DFT results

Within r2SCAN, tetragonal Au2VNb2 (I4/mmm, No. 139) is found to have a nearest neighbours (Nb–V) of 2.76 Å and a nearest neighbours (Nb–Au) of 2.81 Å. orthorhombic Cu2Sr2O5 (Ima2, No. 46) was studied in r2SCAN, where its nearest neighbours (Cu–O) equals 1.82 Å and its nearest neighbours (Sr–O) equals 2.49 Å. triclinic US4I (P-1, No. 2) was studied in r2SCAN+rVV10, where its magnetisation equals 0.077 T and its spin polarisation at Fermi level equals 66 %. Within r2SCAN, tetragonal Pt3La2Ge4Si (P-4m2, No. 115) is found to have an electrons per atom (filled shells, La 5d) of 2.2, a band centre from the Fermi level (filled shells, La 5d) of -2.91 eV, an electrons per atom (filled shells, La 4f) of 0.2, a band centre from the Fermi level (filled shells, La 4f) of -2.06 eV, an electrons per atom (filled shells, Pt 5d) of 8.9 and a band centre from the Fermi level (filled shells, Pt 5d) of -4.01 eV.